{"formula": "Cu2CdO4", "sg": "I41/a", "xc": "r²SCAN", "density ρ [g cm⁻³]": 6.76, "ΔE vs. competing phases [meV atom⁻¹]": -65, "cohesive energy [eV atom⁻¹]": 3.76}
{"formula": "Ag2MgSiS4", "sg": "I-42m", "xc": "r2SCAN+rVV10", "density ρ [g cm⁻³]": 3.85, "ΔE vs. competing phases [meV atom⁻¹]": 42, "cohesive energy [eV atom⁻¹]": 3.91}
{"formula": "Fe2S3", "sg": "Cc", "experimental value": "Fe2S3 (phase not stated): density 4.3 g/cm³ (293 K)", "xc": "r2SCAN+rVV10", "density ρ [g cm⁻³]": 3.33, "cohesive energy [eV atom⁻¹]": 4.26}
{"formula": "LiCoPO4", "sg": "Cc", "xc": "r2SCAN+U", "density ρ [g cm⁻³]": 3.18, "ΔE vs. competing phases [meV atom⁻¹]": 6}
{"formula": "Ni3Ga7", "sg": "Im-3m", "xc": "r²SCAN", "density ρ [g cm⁻³]": 7.54, "ΔE vs. competing phases [meV atom⁻¹]": 30, "cohesive energy [eV atom⁻¹]": 3.69, "density of states at the Fermi energy [per eV per atom]": 0.21}
{"formula": "perovskite CaMoO3", "experimental value": "density 5.171 g/cm³ (perovskite type, X-ray cell volume)", "xc": "PBEsol", "density ρ [g cm⁻³]": 5.28, "density of states at the Fermi energy [per eV per atom]": 0.50}
{"formula": "SrPdIn4", "sg": "Cmcm", "xc": "r²SCAN", "density ρ [g cm⁻³]": 7.33, "ΔE vs. competing phases [meV atom⁻¹]": 2, "cohesive energy [eV atom⁻¹]": 3.14, "density of states at the Fermi energy [per eV per atom]": 0.35}
{"formula": "Ti8N5", "sg": "R-3m", "xc": "r²SCAN", "density ρ [g cm⁻³]": 5.04, "ΔE vs. competing phases [meV atom⁻¹]": 25, "cohesive energy [eV atom⁻¹]": 6.32, "density of states at the Fermi energy [per eV per atom]": 0.61}
{"formula": "Zr35Ti36RhAl36", "sg": "R-3m", "xc": "r²SCAN", "density ρ [g cm⁻³]": 5.00, "ΔE vs. competing phases [meV atom⁻¹]": 53, "cohesive energy [eV atom⁻¹]": 5.02, "density of states at the Fermi energy [per eV per atom]": 0.90}
{"formula": "high-pressure clinoenstatite (MgSiO3)", "experimental value": "MgSiO3 (enstatite (orthopyroxene), Pbca): density 3204 kg/m³, or 3.204 g/cm³ (290 K)", "xc": "r²SCAN", "density ρ [g cm⁻³]": 3.30, "ΔE vs. competing phases [meV atom⁻¹]": 9, "cohesive energy [eV atom⁻¹]": 6.04}
{"formula": "Dy2Ni2Zn", "sg": "Cmmm", "xc": "r²SCAN", "density ρ [g cm⁻³]": 9.02, "ΔE vs. competing phases [meV atom⁻¹]": 31, "density of states at the Fermi energy [per eV per atom]": 0.64}
{"formula": "TlBiO3", "sg": "R-3", "xc": "r²SCAN", "density ρ [g cm⁻³]": 7.94, "ΔE vs. competing phases [meV atom⁻¹]": 138, "cohesive energy [eV atom⁻¹]": 3.47}
{"formula": "Zn15TcO16", "sg": "Cm", "xc": "r²SCAN", "density ρ [g cm⁻³]": 5.75, "ΔE vs. competing phases [meV atom⁻¹]": 91, "cohesive energy [eV atom⁻¹]": 3.83}
{"formula": "Ag24CuP23S24", "sg": "Cm", "xc": "r²SCAN", "density ρ [g cm⁻³]": 4.59, "ΔE vs. competing phases [meV atom⁻¹]": 53, "cohesive energy [eV atom⁻¹]": 3.22}
{"formula": "Sc2Fe3Ga4", "sg": "Cmc2_1", "xc": "r²SCAN", "density ρ [g cm⁻³]": 6.39, "ΔE vs. competing phases [meV atom⁻¹]": 113, "cohesive energy [eV atom⁻¹]": 4.03, "density of states at the Fermi energy [per eV per atom]": 0.42}
{"formula": "AgSbS", "sg": "Pnma", "case": "no spin", "xc": "r2SCAN+rVV10", "density ρ [g cm⁻³]": 5.45, "cohesive energy [eV atom⁻¹]": 3.12}
{"formula": "Ni3GaGe2", "sg": "P6/mmm", "xc": "r²SCAN", "density ρ [g cm⁻³]": 7.83, "ΔE vs. competing phases [meV atom⁻¹]": 3, "cohesive energy [eV atom⁻¹]": 4.39, "density of states at the Fermi energy [per eV per atom]": 0.35}
{"formula": "fluorite CdF2", "experimental value": "density 6.33 g/cm³ (298 K), cohesive energy 229.8 kcal/mol", "xc": "r²SCAN", "density ρ [g cm⁻³]": 6.39, "cohesive energy [eV atom⁻¹]": 3.44}
{"formula": "La7Rh3", "sg": "P6_3mc", "xc": "r²SCAN", "density ρ [g cm⁻³]": 7.24, "ΔE vs. competing phases [meV atom⁻¹]": -15, "cohesive energy [eV atom⁻¹]": 4.96, "density of states at the Fermi energy [per eV per atom]": 1.04}
{"formula": "tetragonal CuRh2O4", "xc": "r²SCAN", "density ρ [g cm⁻³]": 7.26, "ΔE vs. competing phases [meV atom⁻¹]": 18, "cohesive energy [eV atom⁻¹]": 4.57, "density of states at the Fermi energy [per eV per atom]": 0.33}
{"formula": "Sc12Fe12B48F", "sg": "P2/m", "case": "no spin", "xc": "r²SCAN", "density ρ [g cm⁻³]": 4.63, "cohesive energy [eV atom⁻¹]": 6.12, "density of states at the Fermi energy [per eV per atom]": 0.268}
{"formula": "Ho6Cu2In", "sg": "Immm", "xc": "r²SCAN", "density ρ [g cm⁻³]": 8.87, "density of states at the Fermi energy [per eV per atom]": 0.76}
{"formula": "LaY7O12", "sg": "C2/c", "xc": "r²SCAN", "density ρ [g cm⁻³]": 5.16, "ΔE vs. competing phases [meV atom⁻¹]": 13, "cohesive energy [eV atom⁻¹]": 7.18}
{"formula": "Ag16Cu8RhP7Se32", "sg": "P1", "xc": "r²SCAN", "density ρ [g cm⁻³]": 5.74, "ΔE vs. competing phases [meV atom⁻¹]": 36, "cohesive energy [eV atom⁻¹]": 3.09}